DFT results

| compound | symmetry | case | method | result |
|---|---|---|---|---|
| monoclinic BiCl$_{8}$NaPb$_{2}$ | P2/m | - | r2SCAN shifted to the HSE06 gap + SOC | index of refraction at 589 nm for light polarized 33° from the c-axis 2.13; refractive index at 589 nm for light polarized along b 2.15; refractive index at 589 nm in a direction 33° from the a axis 2.16 |
| orthorhombic In$_{3}$Zr$_{5}$ | Cmmm | - | r2SCAN meta-GGA | Im ε$_{inter}$ at ħω = 0.5 eV 94; Im ε$_{inter}$ at ħω = 0.75 eV 57; Im ε$_{inter}$ at ħω = 1 eV 40; Im ε$_{inter}$ at ħω = 1.25 eV 31; Im ε$_{inter}$ at ħω = 1.5 eV 27; Im ε$_{inter}$ at ħω = 2 eV 18 |
| Ni7PtSi8 | P-1 | - | r2SCAN meta-GGA | volume 12.3 Å^3/atom |
| orthorhombic Ge$_{2}$IrMg | Cmcm | recoil-free γ-ray resonance absorption by iridium-193 | r2SCAN meta-GGA | iridium isomer shift referenced to metallic iridium 0.33 mm/s |